DFT results

At the PBEsol level, CoIr2PdGe4 [Pm] shows a density of states within about 0.4 eV of the Fermi level of 0.410 states/eV per atom.
According to HSE06, intermetallic SrAgIn2Sn [#107] has a density of states within about 0.4 eV of the Fermi level of 0.198 states/eV per atom.
At the HSE06 level, hafnium silver nitride (Hf2AgN) [#194] shows a density of states within about 0.4 eV of the Fermi level of 0.328 states/eV per atom.
According to HISS, intermetallic ZrTiNb4Cd2 [#47] ((2,2) superlattice) has a density of states within about 0.4 eV of the Fermi level of 0.837 states/eV per atom.
At the PBEsol+SOC level, manganese iron tungsten phosphide (MnFeW2P4) [#164] ((1,1) superlattice) shows a density of states within about 0.4 eV of the Fermi level of 0.608 states/eV per atom, a largest spin moment on one atom of 1.645 μB and a largest orbital moment on one atom, in size of 0.025 μB.
At the PBEsol level, YGe3 [Cmcm] shows a density of states within about 0.4 eV of the Fermi level of 0.323 states/eV per atom.
According to OFR2, ordered Mo0.5W0.5Pt2 [#47] ((1,1) superlattice) has a density of states within about 0.4 eV of the Fermi level of 0.561 states/eV per atom.
At the PBEsol level, Cr6CoRh [P-4m2] (2 + 2 superlattice) shows a density of states within about 0.4 eV of the Fermi level of 1.369 states/eV per atom, a spin polarisation near the Fermi level of -2.63 % and a largest spin moment on one atom of 0.667 μB.
At the AM05 level, ScIr2Ge [I4/mmm] shows a density of states within about 0.4 eV of the Fermi level of 0.259 states/eV per atom.
According to r2SCAN, intermetallic HfScGa4 [#51] ((2,2) superlattice) has a density of states within about 0.4 eV of the Fermi level of 0.308 states/eV per atom.
At the r2SCAN-L level, iridium silicide (Ir3Si2) [#164] shows a density of states within about 0.4 eV of the Fermi level of 0.214 states/eV per atom.
At the r2SCAN level, LaYOs4 [Pmma] (2 + 2 superlattice) shows a density of states within about 0.4 eV of the Fermi level of 0.973 states/eV per atom, a shear modulus (Hill average) of 21.26 GPa, a Young's modulus (Hill average) of 61.57 GPa, a Poisson's ratio (Hill average) of 0.448, a longitudinal speed of sound in a polycrystal of 3.913 km/s and a transverse speed of sound in a polycrystal of 1.203 km/s.
According to vdW-DF-cx, Y8ON [#5] ((1,1) superlattice) has a density of states within about 0.4 eV of the Fermi level of 1.305 states/eV per atom.
At the PBEsol level, MoPdNi2Ge2 [P4mm] (remark: doubtful: the average over energy may be far from the value at the Fermi level itself, and can even change the other way) shows a density of states within about 0.4 eV of the Fermi level of 0.783 states/eV per atom.
At the LAK level, intermetallic Ti2CuAl2 [#107] shows a density of states within about 0.4 eV of the Fermi level of 0.629 states/eV per atom.
According to r2SCAN-L, 2H-gold has a density of states within about 0.4 eV of the Fermi level of 0.291 states/eV per atom.